Relaxed structures from a DFT study of Mo on Si's site at the 90° Shockley partial in Si (Fd-3m)

They can include metastable forms and reference structures, such as a clean host or a free molecule. Learned potentials proposed many of the starting structures, and made any amorphous part.

The defect in the dipole's cell (MoSi575, charge +2, net moment 1.9 μB), relaxed in r2SCAN:
576
Lattice="18.8433 -18.9121 -0.0004 21.0148 18.9121 -0.0003 0 0 15.3992" pbc="T T T"
Si 16.436 -12.998 0.037
Si 23.077 -12.992 0.044
Si 18.656 -12.21 0.034
Si 25.252 -12.159 0.039
Si 11.926 -9.847 0.026
Si 7.477 -6.651 0.047
Si 9.707 -5.784 0.044
Si 30.71 5.796 0.035
Si 32.938 6.664 0.04
Si 26.257 9.061 0.001
Si 28.495 9.863 0.029
Si 15.167 12.165 0.03
Si 21.756 12.21 0.032
Si 17.339 12.997 0.028
Si 23.971 12.998 0.042
Si 20.997 -16.152 0.093
Si 16.525 -15.363 0.07
Si 9.697 -3.369 0.065
Si 31.772 -2.842 0.081
Si 5.066 -2.748 0.102
Si 37.844 -0.407 0.115
Si 35.513 0.372 0.119
Si 35.315 2.745 0.069
Si 8.645 2.895 0.129
Si 30.691 3.362 0.067
Si 4.335 3.567 0.098
Si 17.235 15.353 0.073
Si 23.868 15.358 0.081
Si 19.411 16.161 0.073
Si 2.468 0.402 0.178
Si 4.729 -0.394 0.254
Si 9.09 0.618 0.532
Si 31.038 -0.657 0.702
Si 11.361 0.626 1.425
Si 28.868 -0.677 1.616
Si 15.75 -0.397 1.695
Si 26.381 -3.631 1.838
Si 13.152 -3.473 1.824
Si 19.903 -3.542 1.837
Si 28.585 -2.974 1.831
Si 15.453 -2.743 1.823
Si 22.139 -2.737 1.834
Si 22.4 -0.385 1.788
Si 18.014 0.39 1.762
Si 24.648 0.416 1.759
Si 18.29 2.74 1.82
Si 11.774 2.908 1.784
Si 20.525 3.545 1.836
Si 13.99 3.592 1.804
Si 14.052 5.931 1.845
Si 21.934 -9.854 1.92
Si 15.289 -9.838 1.924
Si 28.519 -9.798 1.872
Si 17.522 -9.056 1.916
Si 24.13 -9.054 1.914
Si 30.739 -6.793 1.874
Si 17.559 -6.692 1.877
Si 24.145 -6.714 1.879
Si 26.346 -5.959 1.861
Si 32.908 -5.961 1.947
Si 13.086 -5.854 1.877
Si 19.792 -5.903 1.873
Si 24.958 2.76 1.85
Si 27.249 3.507 1.869
Si 20.635 5.906 1.871
Si 27.33 5.88 1.899
Si 16.259 6.696 1.866
Si 22.866 6.699 1.882
Si 9.684 6.798 1.863
Si 16.282 9.042 1.903
Si 22.902 9.063 1.916
Si 11.905 9.804 1.872
Si 18.478 9.848 1.911
Si 25.132 9.849 1.929
Si 18.441 12.205 1.947
Si 17.669 -16.147 2
Si 19.874 -15.358 2.006
Si 13.081 -13.014 1.969
Si 19.77 -13 1.965
Si 15.309 -12.21 1.958
Si 21.971 -12.209 1.962
Si 10.813 -9.022 1.953
Si 10.828 -6.617 1.956
Si 6.321 -5.884 1.976
Si 32.852 -3.618 2.005
Si 6.246 -3.512 2.013
Si 34.987 -2.755 2.008
Si 8.468 -2.648 2.025
Si 38.944 0.4 2.046
Si 31.938 2.676 2.022
Si 5.434 2.768 2.032
Si 34.166 3.525 1.997
Si 7.565 3.659 2.04
Si 7.504 5.991 1.97
Si 29.591 6.63 1.956
Si 29.61 9.038 1.953
Si 25.11 12.22 1.961
Si 20.638 13.002 1.958
Si 20.526 15.361 1.996
Si 22.726 16.152 2.008
Si 1.363 -0.404 2.072
Si 34.567 -0.415 2.14
Si 5.803 0.422 2.198
Si 8.083 -0.312 2.389
Si 32.292 0.341 2.384
Si 12.379 -0.305 3.421
Si 27.976 0.323 3.565
Si 14.676 0.403 3.599
Si 12.029 -2.646 3.741
Si 19.083 -0.401 3.702
Si 25.706 -0.402 3.665
Si 21.333 0.409 3.719
Si 14.999 2.747 3.723
Si 17.223 3.53 3.748
Si 10.771 3.756 3.734
Si 18.632 -9.842 3.847
Si 25.22 -9.83 3.844
Si 20.848 -9.052 3.841
Si 27.418 -9.057 3.8
Si 14.167 -9.046 3.846
Si 14.199 -6.665 3.807
Si 20.879 -6.692 3.805
Si 27.419 -6.739 3.789
Si 29.641 -6.065 3.789
Si 16.453 -5.902 3.798
Si 23.093 -5.893 3.8
Si 29.64 -3.763 3.768
Si 16.555 -3.539 3.755
Si 23.191 -3.535 3.769
Si 18.817 -2.753 3.759
Si 25.409 -2.75 3.757
Si 28.382 2.668 3.774
Si 21.605 2.76 3.765
Si 23.862 3.555 3.777
Si 17.328 5.887 3.785
Si 23.97 5.917 3.809
Si 10.777 6.06 3.777
Si 12.998 6.735 3.775
Si 19.541 6.692 3.798
Si 26.22 6.69 3.825
Si 13.002 9.054 3.797
Si 19.575 9.052 3.831
Si 15.196 9.836 3.825
Si 21.789 9.847 3.844
Si 20.995 -16.153 3.937
Si 16.546 -15.347 3.923
Si 16.447 -12.987 3.888
Si 23.074 -12.995 3.893
Si 18.664 -12.203 3.885
Si 25.25 -12.164 3.889
Si 11.928 -9.844 3.877
Si 7.477 -6.65 3.896
Si 9.708 -5.784 3.893
Si 9.698 -3.369 3.915
Si 31.764 -2.877 3.95
Si 5.067 -2.746 3.946
Si 35.346 2.765 3.932
Si 30.715 3.39 3.92
Si 4.333 3.564 3.945
Si 30.712 5.805 3.894
Si 32.944 6.669 3.891
Si 26.255 9.068 3.855
Si 28.495 9.863 3.878
Si 15.166 12.175 3.863
Si 21.757 12.21 3.876
Si 17.343 12.999 3.876
Si 23.971 12.999 3.889
Si 17.243 15.353 3.922
Si 23.87 15.36 3.925
Si 19.419 16.162 3.929
Si 37.921 -0.395 4.001
Si 2.459 0.4 4.003
Si 35.659 0.406 4.037
Si 8.644 2.895 3.978
Si 4.723 -0.393 4.088
Si 31.307 -0.606 4.384
Si 9.087 0.618 4.381
Si 11.358 0.626 5.274
Si 29.066 -0.619 5.366
Si 15.753 -0.397 5.553
Si 22.412 -0.386 5.643
Si 18.019 0.391 5.627
Si 24.666 0.409 5.611
Si 11.773 2.908 5.635
Si 28.517 -9.803 5.723
Si 30.739 -6.797 5.72
Si 17.56 -6.689 5.729
Si 24.163 -6.696 5.729
Si 13.088 -5.851 5.728
Si 19.792 -5.901 5.726
Si 26.368 -5.929 5.71
Si 26.43 -3.591 5.683
Si 13.153 -3.472 5.675
Si 19.901 -3.54 5.692
Si 28.644 -2.905 5.668
Si 15.455 -2.742 5.676
Si 22.135 -2.736 5.692
Si 18.288 2.741 5.675
Si 24.971 2.756 5.694
Si 20.523 3.545 5.693
Si 27.269 3.496 5.704
Si 13.989 3.593 5.655
Si 14.051 5.932 5.697
Si 20.633 5.906 5.723
Si 27.336 5.875 5.744
Si 16.26 6.694 5.71
Si 22.864 6.7 5.737
Si 9.682 6.794 5.714
Si 16.285 9.038 5.741
Si 11.903 9.801 5.721
Si 13.088 -13.007 5.819
Si 19.781 -12.991 5.815
Si 15.316 -12.204 5.808
Si 21.98 -12.199 5.812
Si 15.293 -9.833 5.775
Si 21.943 -9.844 5.771
Si 17.524 -9.053 5.767
Si 10.815 -9.018 5.803
Si 24.14 -9.04 5.764
Si 10.829 -6.614 5.807
Si 32.919 -5.989 5.797
Si 6.318 -5.88 5.824
Si 32.862 -3.657 5.847
Si 34.178 3.533 5.848
Si 7.501 5.988 5.821
Si 29.593 6.643 5.806
Si 29.609 9.046 5.805
Si 22.9 9.065 5.768
Si 18.481 9.845 5.758
Si 25.129 9.853 5.782
Si 18.449 12.2 5.79
Si 25.107 12.224 5.812
Si 20.646 12.998 5.805
Si 20.543 15.355 5.841
Si 17.691 -16.137 5.853
Si 19.89 -15.348 5.857
Si 6.243 -3.508 5.861
Si 34.991 -2.762 5.854
Si 8.466 -2.646 5.874
Si 1.414 -0.4 5.93
Si 39.029 0.416 5.904
Si 31.958 2.666 5.87
Si 5.428 2.767 5.882
Si 7.561 3.656 5.89
Si 22.738 16.151 5.857
Si 34.621 -0.414 5.997
Si 5.789 0.419 6.045
Si 8.075 -0.311 6.236
Si 32.347 0.329 6.215
Si 12.374 -0.305 7.27
Si 28.077 0.326 7.366
Si 14.669 0.404 7.448
Si 25.783 -0.392 7.496
Si 27.421 -9.051 7.649
Si 27.426 -6.731 7.637
Si 29.646 -6.056 7.634
Si 23.104 -5.883 7.65
Si 29.657 -3.753 7.608
Si 16.56 -3.536 7.609
Si 23.212 -3.525 7.617
Si 18.823 -2.75 7.616
Si 25.435 -2.734 7.6
Si 12.026 -2.646 7.59
Si 19.106 -0.4 7.563
Si 21.371 0.405 7.586
Si 14.996 2.747 7.573
Si 28.403 2.673 7.617
Si 21.617 2.759 7.617
Si 17.219 3.536 7.599
Si 23.876 3.547 7.627
Si 10.769 3.756 7.585
Si 17.324 5.894 7.636
Si 10.775 6.06 7.628
Si 12.995 6.739 7.627
Si 19.54 6.693 7.649
Si 16.457 -12.979 7.737
Si 23.077 -12.992 7.745
Si 18.673 -12.197 7.735
Si 25.252 -12.16 7.74
Si 11.931 -9.837 7.726
Si 18.639 -9.835 7.697
Si 25.223 -9.825 7.694
Si 14.171 -9.041 7.696
Si 20.855 -9.046 7.691
Si 14.201 -6.661 7.658
Si 20.889 -6.685 7.655
Si 7.474 -6.642 7.744
Si 16.457 -5.899 7.65
Si 9.706 -5.781 7.742
Si 30.72 5.817 7.738
Si 23.973 5.911 7.659
Si 26.225 6.681 7.673
Si 32.951 6.678 7.74
Si 12.999 9.06 7.651
Si 19.575 9.052 7.681
Si 26.256 9.063 7.703
Si 15.205 9.812 7.671
Si 21.788 9.849 7.696
Si 28.49 9.875 7.724
Si 15.187 12.14 7.7
Si 21.757 12.21 7.729
Si 17.355 12.986 7.72
Si 23.971 13 7.742
Si 20.998 -16.151 7.793
Si 16.562 -15.339 7.774
Si 9.695 -3.367 7.764
Si 31.794 -2.908 7.787
Si 5.068 -2.747 7.801
Si 37.987 -0.395 7.834
Si 35.756 0.421 7.849
Si 35.367 2.771 7.777
Si 8.642 2.895 7.829
Si 30.73 3.403 7.755
Si 4.335 3.566 7.799
Si 17.265 15.338 7.754
Si 23.871 15.36 7.78
Si 19.436 16.156 7.77
Si 2.471 0.403 7.874
Si 4.73 -0.393 7.952
Si 31.358 -0.635 8.192
Si 9.081 0.617 8.23
Si 11.354 0.624 9.123
Si 29.141 -0.596 9.213
Si 15.747 -0.396 9.397
Si 26.451 -3.575 9.529
Si 13.15 -3.471 9.524
Si 19.92 -3.534 9.544
Si 28.665 -2.875 9.504
Si 15.451 -2.741 9.524
Si 22.163 -2.73 9.545
Si 22.485 -0.384 9.506
Si 18.01 0.394 9.467
Si 24.782 0.398 9.485
Si 18.288 2.744 9.522
Si 24.99 2.752 9.546
Si 11.771 2.906 9.484
Si 20.524 3.548 9.539
Si 13.987 3.592 9.505
Si 14.051 5.93 9.546
Si 15.299 -9.826 9.625
Si 21.948 -9.84 9.622
Si 28.519 -9.795 9.573
Si 17.531 -9.048 9.617
Si 24.145 -9.033 9.614
Si 30.738 -6.774 9.575
Si 17.568 -6.684 9.58
Si 24.174 -6.687 9.579
Si 32.942 -6.036 9.631
Si 19.803 -5.895 9.577
Si 26.38 -5.915 9.558
Si 13.087 -5.85 9.577
Si 32.916 -3.719 9.648
Si 27.282 3.485 9.553
Si 20.633 5.909 9.572
Si 27.342 5.869 9.593
Si 16.258 6.696 9.565
Si 22.865 6.7 9.585
Si 29.587 6.665 9.638
Si 9.683 6.8 9.565
Si 16.284 9.04 9.601
Si 22.901 9.064 9.618
Si 29.606 9.061 9.647
Si 11.901 9.817 9.576
Si 18.482 9.842 9.61
Si 25.131 9.85 9.631
Si 18.449 12.195 9.643
Si 17.685 -16.141 9.71
Si 19.887 -15.349 9.712
Si 13.1 -12.995 9.667
Si 19.781 -12.991 9.668
Si 15.325 -12.196 9.657
Si 21.981 -12.197 9.664
Si 10.814 -9.013 9.651
Si 10.828 -6.611 9.656
Si 6.319 -5.882 9.677
Si 6.244 -3.51 9.715
Si 35.025 -2.782 9.684
Si 8.466 -2.647 9.726
Si 31.981 2.702 9.702
Si 5.432 2.769 9.735
Si 34.2 3.547 9.695
Si 7.564 3.66 9.742
Si 7.504 5.993 9.672
Si 25.108 12.222 9.663
Si 20.644 12.998 9.659
Si 20.538 15.356 9.696
Si 22.735 16.152 9.713
Si 1.403 -0.4 9.797
Si 34.75 -0.42 9.786
Si 39.008 0.41 9.78
Si 5.796 0.422 9.903
Si 32.526 0.381 9.892
Si 8.078 -0.312 10.091
Si 12.373 -0.305 11.119
Si 28.315 0.295 11.337
Si 14.668 0.404 11.296
Si 12.026 -2.646 11.441
Si 19.096 -0.398 11.395
Si 25.922 -0.401 11.393
Si 21.356 0.407 11.405
Si 14.997 2.747 11.422
Si 17.22 3.536 11.448
Si 10.77 3.755 11.434
Si 18.638 -9.838 11.548
Si 25.232 -9.812 11.544
Si 14.171 -9.039 11.545
Si 20.856 -9.044 11.542
Si 27.431 -9.031 11.5
Si 14.201 -6.66 11.507
Si 20.897 -6.683 11.506
Si 27.442 -6.704 11.489
Si 29.659 -5.999 11.492
Si 16.456 -5.899 11.497
Si 23.116 -5.877 11.501
Si 29.653 -3.672 11.476
Si 16.558 -3.536 11.454
Si 23.238 -3.519 11.472
Si 18.82 -2.749 11.457
Si 25.473 -2.727 11.462
Si 28.426 2.672 11.468
Si 21.617 2.76 11.46
Si 23.878 3.548 11.469
Si 17.325 5.893 11.488
Si 23.974 5.912 11.505
Si 10.776 6.06 11.477
Si 12.996 6.736 11.474
Si 19.539 6.695 11.5
Si 26.227 6.68 11.52
Si 13 9.057 11.496
Si 19.574 9.054 11.535
Si 15.201 9.823 11.532
Si 21.788 9.848 11.546
Si 21 -16.15 11.645
Si 16.544 -15.352 11.63
Si 16.447 -12.989 11.59
Si 23.081 -12.986 11.595
Si 18.666 -12.202 11.587
Si 25.256 -12.151 11.59
Si 11.933 -9.831 11.575
Si 7.476 -6.649 11.598
Si 9.706 -5.783 11.594
Si 9.696 -3.368 11.616
Si 31.855 -2.981 11.572
Si 35.342 2.748 11.638
Si 30.708 3.466 11.562
Si 4.338 3.57 11.649
Si 30.716 5.859 11.563
Si 32.952 6.686 11.583
Si 26.257 9.062 11.552
Si 28.494 9.866 11.579
Si 15.175 12.156 11.575
Si 21.756 12.209 11.581
Si 17.352 12.979 11.573
Si 23.971 12.998 11.593
Si 17.256 15.327 11.611
Si 23.869 15.359 11.633
Si 19.426 16.154 11.628
Si 5.066 -2.747 11.652
Si 37.939 -0.402 11.714
Si 2.469 0.403 11.732
Si 8.643 2.895 11.679
Si 4.729 -0.393 11.804
Si 35.676 0.387 11.757
Si 31.908 -0.684 11.881
Si 9.085 0.617 12.082
Si 11.357 0.625 12.974
Si 15.749 -0.397 13.244
Si 22.439 -0.386 13.32
Si 18.014 0.392 13.311
Si 24.713 0.401 13.275
Si 11.773 2.907 13.334
Si 28.517 -9.8 13.42
Si 30.732 -6.789 13.417
Si 17.559 -6.693 13.427
Si 24.193 -6.667 13.43
Si 13.087 -5.852 13.427
Si 19.793 -5.902 13.422
Si 26.407 -5.878 13.414
Si 13.152 -3.472 13.374
Si 19.907 -3.541 13.384
Si 26.512 -3.524 13.395
Si 28.745 -2.776 13.416
Si 15.453 -2.742 13.372
Si 22.145 -2.735 13.38
Si 29.39 -0.466 13.361
Si 18.289 2.742 13.37
Si 24.984 2.75 13.388
Si 20.525 3.547 13.385
Si 27.283 3.484 13.401
Si 13.989 3.593 13.354
Si 14.052 5.931 13.395
Si 20.634 5.907 13.421
Si 27.341 5.866 13.44
Si 16.258 6.698 13.417
Si 22.866 6.7 13.432
Si 9.683 6.796 13.412
Si 11.9 9.807 13.417
Si 13.067 -13.023 13.514
Si 19.781 -12.99 13.517
Si 15.302 -12.219 13.507
Si 21.983 -12.192 13.513
Si 15.285 -9.843 13.474
Si 21.954 -9.833 13.471
Si 17.519 -9.059 13.466
Si 10.814 -9.019 13.503
Si 24.155 -9.019 13.464
Si 10.828 -6.615 13.506
Si 32.914 -6 13.508
Si 6.319 -5.883 13.528
Si 35.001 -2.785 13.533
Si 31.864 2.68 13.484
Si 34.139 3.504 13.542
Si 7.503 5.99 13.52
Si 29.594 6.64 13.501
Si 16.282 9.042 13.456
Si 29.61 9.043 13.505
Si 22.901 9.064 13.467
Si 18.479 9.846 13.463
Si 25.131 9.85 13.48
Si 18.444 12.202 13.501
Si 25.108 12.221 13.513
Si 20.642 12.997 13.51
Si 20.532 15.353 13.549
Si 17.682 -16.143 13.559
Si 19.885 -15.348 13.56
Si 32.869 -3.668 13.556
Si 6.244 -3.511 13.565
Si 8.466 -2.647 13.576
Si 34.39 -0.489 13.566
Si 1.394 -0.404 13.65
Si 38.994 0.407 13.634
Si 5.433 2.768 13.584
Si 7.564 3.658 13.591
Si 22.73 16.15 13.564
Si 5.798 0.421 13.753
Si 8.08 -0.312 13.941
Mo 31.906 0.276 14.013
Si 12.376 -0.306 14.968
Si 27.972 0.335 15.126
Si 14.672 0.403 15.145
Si 19.094 -0.401 15.241
Si 25.705 -0.393 15.22
Si 21.352 0.407 15.25
Si 27.422 -9.05 15.348
Si 27.427 -6.729 15.338
Si 29.649 -6.06 15.341
Si 16.453 -5.903 15.346
Si 23.098 -5.889 15.346
Si 29.656 -3.755 15.329
Si 16.556 -3.539 15.303
Si 23.203 -3.533 15.309
Si 18.819 -2.752 15.305
Si 25.423 -2.741 15.3
Si 12.027 -2.646 15.29
Si 14.998 2.747 15.272
Si 21.614 2.759 15.308
Si 17.221 3.534 15.297
Si 23.874 3.548 15.315
Si 10.772 3.757 15.284
Si 17.326 5.891 15.337
Si 10.777 6.061 15.326
Si 12.996 6.738 15.323
Si 19.54 6.694 15.349
Si 12.999 9.059 15.345
Si 18.631 -9.846 15.395
Si 25.224 -9.824 15.393
Si 20.847 -9.053 15.389
Si 14.165 -9.049 15.395
Si 14.198 -6.666 15.356
Si 20.883 -6.692 15.351
Si 28.359 2.671 15.353
Si 23.974 5.912 15.353
Si 26.226 6.681 15.367
Si 19.574 9.054 15.384
Si 15.197 9.829 15.384
Si 21.788 9.848 15.396
